Computed values

[PET-OMat-S (machine-learned potential)] MoSSe, 2D slab: lowest zone-center optical phonon frequency (negative if imaginary) = 126.2 cm-1
[PBEsol] half-Heusler HfNiSn [F-43m]: lowest zone-center optical phonon frequency (negative if imaginary) = 173.1 cm-1
[PET-OMAD-S (machine-learned potential)] PtCuAl₃ [P3m1], (0001) in-plane biaxial strain of -1%: lowest zone-center optical phonon frequency (negative if imaginary) = 117.5 cm-1
[MACE-MPA-0+D3(BJ) (machine-learned potential)] In3GaSe4 [P3m1]: lowest zone-center optical phonon frequency (negative if imaginary) = 17.43 cm-1